DFT results

Calculations on the surface reaction Al(CH3)3F* + ZrF3* → Al(CH3)2F* + Zr(CH3)F3* on Al-terminated D0_23-ZrAl3(110) with RPBE//rev-vdW-DF2 (remark: the saddle is only one stage's, and another may be higher; DFT didn't follow the whole path) yield a ΔE‡ from the separately adsorbed reactants of 0.39 eV.
Calculations on the reaction Ru(Me-amd)2(CO)2* + O* → Ru(Me-amd)2(CO)* + CO2* on Ru(0001) precovered with 7.5 O per nm² (1.59 nm² cell, Me-amd: N,N'-dimethylacetamidinate) with optB88-vdW//rev-vdW-DF2 (remark: the same calculation in rev-vdW-DF2 missed its lab check on clean surfaces' barriers; the barrier may be far too high, as the path may not begin at the reactant's lowest pose; the barrier may be too low, as DFT didn't follow the whole path; DFT didn't follow the whole path) yield a ΔE‡ from the separately adsorbed reactants of 1.81 eV.
Calculations on the reaction Ir(EtCp)* + O* → Ir* + cyclo[C(CH2CH3)(O)CHCHCHCH]* on Ir(100) with rev-vdW-DF2 (remark: this method missed its lab check; only an estimate, as no saddle converged) yield a ΔE‡ from the separately adsorbed reactants of 2.73 eV.
With optB88-vdW//rev-vdW-DF2, we obtain for the surface step Si3H8* + I* → SiH3SiH2SiH2* + HI* on Si-terminated tetragonal MoSi2(112) with 5.6 I per nm² already adsorbed (in-plane cell area 1.24 nm²) (remark: the same calculation in rev-vdW-DF2 missed its lab check on clean surfaces' barriers; the surface itself rearranges; the layer rearranges into a higher form than its reference, and a lower one may exist; the barrier may be far too high, as the path may not begin at the reactant's lowest pose; the search may have missed a lower arrangement of the layer) a ΔE‡ from the separately adsorbed reactants of 1.48 eV and a reverse Ea relative to isolated adsorbed products of 0.92 eV.